CsLaCdN2(100) (Cmc21), film thickness 5.6 Å
functional: DFT-PBEsol
average nearest-neighbor distance: 2.373 Å
film thickness t from the outermost nuclear positions: 5.412 Å
smallest interatomic separation: 2.123 Å

Sc2CO (P-6m2), neutral Li interstitial, 32-atom cell
functional: DFT-PBE
electronic DOS in a window of about ±0.4 eV centered on the Fermi energy: 0.111 states/eV per atom

CsFe2As2(101) (I4/mmm), film thickness 7.2 Å
functional: DFT-PBEsol
average nearest-neighbor distance: 2.545 Å
film thickness t from the outermost nuclear positions: 6.088 Å
smallest interatomic separation: 2.261 Å

WP2(010) (Cmc21), film thickness 11.1 Å
functional: DFT (r2SCAN)
electronic DOS in a window of about ±0.2 eV centered on the Fermi energy: 0.318 states/eV per atom